First-principles data

compound  space group  system  functional  remark  result
CuAu-I ordered In$_{0.5}$Ga$_{0.5}$As  P$\bar{4}$m2, #115  Si substitutional on Ga next to an As-site vacancy, (001) layers occupied alternately by In and Ga (in practice a mostly random solid solution), charge q = 0  r2SCAN  such values missed their lab check; one k-point can split like atoms by about 0.3 eV  average change in arsenic 3d binding energy from its perfect-crystal value for 2 atoms 3.1 Å from the defect center (initial-state approximation) 0.10 eV; initial-state As 3d core-level shift ΔE$_B$ with respect to the perfect crystal for the atom at 3.2 Å from the defect centre 0.00 eV; average change in arsenic 3d binding energy from its perfect-crystal value for 2 atoms 4.0 Å from the defect center (initial-state approximation) 0.15 eV; average change in arsenic 3d binding energy from its perfect-crystal value for 2 atoms 4.3 Å from the defect center (initial-state approximation) 0.24 eV; initial-state As 3d core-level shift ΔE$_B$ with respect to the perfect crystal for the atom at 5.3 Å from the defect centre -0.16 eV
zinc-blende gallium arsenide  -  Si substitutional on As next to a Te substitutional on As, q = 0  r2SCAN  such values missed their lab check; one k-point can split like atoms by about 0.3 eV  average change in arsenic 3d binding energy from its perfect-crystal value for 2 atoms 4.5 Å from the defect center (initial-state approximation) -0.08 eV; average change in arsenic 3d binding energy from its perfect-crystal value for 4 atoms 5.3 Å from the defect center (initial-state approximation) -0.10 eV; initial-state As 3d core-level shift ΔE$_B$ with respect to the perfect crystal for the atom at 6.0 Å from the defect centre -0.12 eV
zinc-blende aluminum arsenide  F$\bar{4}$3m, #216  C substitutional on As next to a Si substitutional on Al, q = 0  r2SCAN  such values missed their lab check; one k-point can split like atoms by about 0.3 eV  average change in arsenic 3d binding energy from its perfect-crystal value for 3 atoms 3.0 Å from the defect center (initial-state approximation) 0.43 eV; average change in arsenic 3d binding energy from its perfect-crystal value for 6 atoms 4.1 Å from the defect center (initial-state approximation) -0.05 eV; average change in arsenic 3d binding energy from its perfect-crystal value for 2 atoms 4.8 Å from the defect center (initial-state approximation) -0.07 eV
cubic BAs  F-43m  Sc on B's site, charge 0  r2SCAN  such values missed their lab check; one k-point can split like atoms by about 0.3 eV  initial-state As 3d core-level binding-energy shift relative to the perfect crystal (single atom 2.4 Å from the defect center, lower value of the 2 inequivalent sites at that distance) -0.84 eV; arsenic 3d initial-state chemical shift in binding energy, referenced to the perfect lattice and averaged over the 3 atoms in the higher-valued of 2 distinct sets lying 2.4 Å from the centre of the defect -0.69 eV; average change in arsenic 3d binding energy from its perfect-crystal value for 3 atoms 3.5 Å from the defect center (initial-state approximation) 0.34 eV